Computed values

orthorhombic SnRbCsBrI5 [Imm2] by r²SCAN (remark: doubtful: it includes the strain energy of another functional's geometry) → E_f -1.3 eV atom⁻¹
rhombohedral Bi3SbTe6 [R3m] by PBE+D3 (remark: doubtful: it includes the strain energy of another functional's geometry) → E_f -0.2 eV atom⁻¹
B2NAs [P-6m2] by LDA+SOC → E_f 0.6 eV atom⁻¹
tetragonal Co4LuGe2 [P42/mnm] by GGA-PBE → E_f -0.4 eV atom⁻¹
cubic SnK4Te4 [P-43m] by GGA-PBEsol → E_f -0.7 eV atom⁻¹
orthorhombic Sn2SbNbO6 [Amm2] by MACE-MPA-0 (machine-learned potential) → E_f -1.8 eV atom⁻¹
monoclinic SnAgAl3 [Cm] by PET-OMat-S (machine-learned potential) → E_f 0.1 eV atom⁻¹
trigonal CdBeO2 [P3m1] by SevenNet-0 (machine-learned potential) → E_f -1.6 eV atom⁻¹
rhombohedral Ga2NP [R-3m] by PET-OMAD-S (machine-learned potential) → E_f 0.1 eV atom⁻¹
cubic Mo2RuNb [Fm-3m] by PET-OMat-S (machine-learned potential) → E_f 0.1 eV atom⁻¹
orthorhombic SnNiH3 [Cmcm] by PBE+D3(BJ) → E_f 0.1 eV atom⁻¹
Cu2Br3I [P-6m2] by SevenNet-0 (machine-learned potential) → E_f -0.3 eV atom⁻¹
monoclinic CoNi2MnB2 [Cm] by GGA-PBEsol → E_f -0.3 eV atom⁻¹
trigonal Sc3B5N8 [P3m1] by PET-OMat-S (machine-learned potential) (remark: doubtful: it includes the strain energy of another functional's geometry) → E_f -0.5 eV atom⁻¹
orthorhombic Ti3HfN4 [Cmmm] by SevenNet-0 (machine-learned potential) → E_f -1.8 eV atom⁻¹
trigonal TiSnS2Se2 [P3m1] by TPSS (remark: doubtful: it includes the strain energy of another functional's geometry) → E_f -0.6 eV atom⁻¹
rock salt ZnSe by RPBE → E_f -0.3 eV atom⁻¹; vs experimental value: ZnSe (stilleite, F-43m): formation enthalpy -39.1 kcal/mol (298 K)
Bi3SbSe6, 2D slab by rSCAN (remark: doubtful: it includes the strain energy of another functional's geometry) → E_f -0.4 eV atom⁻¹
SrPbZr2O6 [I-42m] by MACE-MPA-0 (machine-learned potential) → E_f -3.0 eV atom⁻¹
WMo3Se2Te6 [Imm2] by PET-MAD-S 1.6 (machine-learned potential) (remark: doubtful: it includes the strain energy of another functional's geometry) → E_f -0.3 eV atom⁻¹
tetragonal SnNbBa2O6 [I4/m] by r²SCAN → E_f -2.8 eV atom⁻¹
SrGaAlTe4 [I222] by MACE-MPA-0 (machine-learned potential) → E_f -0.8 eV atom⁻¹
orthorhombic GaInTe2 [I222] by PET-OMAD-S (machine-learned potential) → E_f -0.2 eV atom⁻¹
trigonal MoZrN2 [P-3m1] by r²SCAN → E_f -1.0 eV atom⁻¹